Computed values

[DFT-PBEsol] VSi2 (P6222), off-center H on Si's site (remark: not checked against measurements): defect formation energy relative to the lowest-energy H site at the V-rich limit where a native defect becomes spontaneous = 0.54 eV
[RPBE] Al (aluminum) (No. 225), H_i–Vac_Al (remark: not checked against measurements): defect formation energy relative to the lowest-energy H site = 0.31 eV